Simulation summary

reaction [Ga(H2O)6]³⁺ + C3H3N2⁻ ⇌ [Ga(C3H4N2)(OH)(H2O)4]²⁺ + H2O in aqueous solution, ligand, in any protonation state: imidazole | r2SCAN-D4/SMD//B3LYP-D4 with no outer waters (remark: the same calculation in ωB97M-V/SMD missed its lab check; the method's mean absolute error on like measurements is 8.8 log units) | log₁₀ K_bind (25 °C): 27.1
β-Ga2O3(010) slab with a fluorinated surface holding 11.6 F per nm², ligand transfer F* + Hacac → acac* + HF, which hands acac to a top Ga atom (originally bonded to 3 F and 2 O), surface area of 1.37 nm² per cell | RPBE//r2SCAN+rVV10 (remark: not checked against measurements; the surface is metastable, as it has a lower form) | binding energy of the reactant on the surface before reaction (negative if bound): -0.44 eV | E_rxn, isolated reactants to isolated products: 0.10 eV | energy of the adsorbed product state with respect to the separated reactants: 0.06 eV | desorption energy (E_des) of the gas-phase product: 0.04 eV | overall reaction energy for the lowest-energy surface structure found, separated reactants to separated products: -0.10 eV
melt-quenched amorphous InGaZnO4 (quench rate 270 K/ps), Zn atom (bonded to 4 O at 1.89 to 2.16 Å), non-defective cell, melt-quench realization 4 | DFT-r2SCAN (remark: such values missed their lab check; a learned potential made the glass) | C_Q(⁶⁷Zn): 39.5 MHz | asymmetry parameter η of the electric field gradient tensor: 0.31
gaseous Si(GeH3)Cl3, name: trichloro(germyl)silane | ωB97M-V//ωB97X-D3(BJ) | Cl 3p AO contribution to the ionized MO (vertical ionization): 44 % | Ge 4p AO contribution to the ionized MO (vertical ionization): 29 % | H 1s AO contribution to the ionized MO (vertical ionization): 8 % | Si 3p AO contribution to the ionized MO (vertical ionization): 8 % | vacated-MO fraction outside the free atoms' occupied AO shells (vertical ionization): 5 % | root-mean-square orbital radius r_rms of the electron removed by vertical ionization: 2.2 Å
Ti-doped rocksalt ZnO with Ti on 2.08% of cation sites and charge-compensating cation vacancies on 2.08%, cell and ions relaxed to zero stress, single Zn46TiO48 SQS cell | DFT-r2SCAN (remark: the same calculation in HSE06 missed its lab check) | calculated E_gap (counting any defect levels): 1.61 eV
gaseous SnF(OH), name: fluoro(hydroxo)tin | ωB97M-V//ωB97X-D3(BJ) | ΔE for cation relaxation from the neutral equilibrium structure: -0.40 eV | energy of the optimised anion relative to the vertically formed anion: -0.16 eV
heavily doped InP (F-43m) with 3.12% substitution of P by Se ([Se] = 6.1×10²⁰ cm⁻³), ordered neutral dopants, r2SCAN+rVV10 lattice parameters of the pristine host, spin-orbit coupling neglected | DFT-r2SCAN (remark: the same calculation in HSE06 missed its lab check; the sampled k-points may miss some valleys) | E_F − E_V: 1.993 eV | blue shift of the absorption edge: 0.992 eV | optical effective mass of the conduction electrons: 0.274 m_0 | intraband plasma frequency: 1.76 eV
AuCu3 (space group Pm-3m), slip by 1/6[11-2] on the (111) plane, interplanar spacing at the slip plane 2.19 Å, 2% biaxial compressive strain in the slip plane | LDA on r2SCAN geometries (remark: not checked against measurements) | γ_us (normal relaxation only): 190 mJ/m² | generalised stacking fault energy at complete slip, with relaxation restricted to the normal direction: 169 mJ/m²
amorphous SiO2 (4.1 OH/nm²), etch step (*O)SiF3 + HF(g) + H2O(g) → *OH + H2O(g) + SiF4(g) (HF breaking the last Si-O back bond, with H2O as the proton's relay; once the site has reacted with 2 HF), four-coordinate silicon site, initial bond distances 1.57, 1.57 and 1.57 Å to fluorine and 1.59 Å to oxygen, 1.45 nm² cell | r2SCAN+rVV10 (remark: one patch of a glass that a learned potential made; one site of one small amorphous model; the surface is metastable, as it has a lower form) | length of the newly formed O-H bond in the product: 0.96 Å
OH-terminated amorphous Ta2O5 (4.7 OH nm⁻²), reaction O-H* + MoCl5 → O-MoCl4* + HCl at a full inhibitor layer of aniline (bound by aniline + OH* → C6H6N* + H2O; 3.9 per nm²), less one molecule per cell,, A = 1.27 nm² per cell | r2SCAN+rVV10 (remark: one patch of a glass that a learned potential made; the slab has a lower form) | Bader charge on the reacting O atom in the transition state: -1.16 e | Bader charge on the reacting H atom in the transition state: 0.44 e | Bader charge on the reacting Mo atom in the transition state: 1.95 e | Bader charge on the reacting Cl atom in the transition state: -0.43 e
Be-doped rock-salt MgO (4 Be replacing Mg in 16 formula units), single SQS, (001) film under -2% biaxial strain, space group P1, pseudocubic axes a ≤ b | DFT-PBEsol (remark: not checked against measurements) | lattice constant a: 4.080 Å | length of lattice vector b: 4.085 Å | lattice constant c: 4.259 Å | volume per formula unit: 17.73 Å³ | max(abs(α − 90°), abs(β − 90°), abs(γ − 90°)): 1.4 °
polar tetragonal (P4mm) PbTiO3(001) slab between the (001) faces of two short-circuited platinum electrodes, 25 cation planes thick, ending in TiO2, fcc Pt strained to fit the film, abrupt single-domain model | PBEsol with a finer k-mesh on r2SCAN+rVV10 geometries (remark: the same calculation in r2SCAN+rVV10 missed its lab check; a band edge may be pinned at the Fermi level; includes any change in the interface's bonding) | switching-induced shift of the electron injection barrier (P away from minus toward the electrode): 0.45 eV